DFT results

crystal, case, functional, remark, mean bond distance between the tungsten atom and its first neighbours [Å], min. NN distance of W [Å], longest bond distance from W to its first coordination shell [Å], displacement of the W atom from its ideal lattice site [Å], magnetic moment per impurity atom [Bohr magnetons], mean undoped-host bond length at the substitution site [Å]
rutile GeO2 (P42/mnm) with W on 4.17% of the Ge sites (1.5×10²¹ cm⁻³), "periodic array of neutral dopants, at the undoped r2SCAN lattice, site symmetry mmm", r2SCAN meta-GGA, "not checked against measurements; another form is close in energy, and other methods may prefer it", 1.984, 1.966, 1.993, 0.00, 1.93, 1.888